DFT results

| Formula | Symmetry | System | Functional | Result |
|---|---|---|---|---|
| orthorhombic Sr₄RuFeO₈ | Cmmm, orthorhombic | - | PBE+U | heat of formation -2.6 eV atom⁻¹ |
| trigonal ordered CuCl₀.₅Br₀.₅ | P3m1, trigonal | +0.8% equibiaxial strain in (0001) | PET-MAD-S 1.6 (machine-learned potential) | energy relative to the unstrained structure 0.638 meV per atom; average in-plane stress (tensile positive) 0.608 GPa |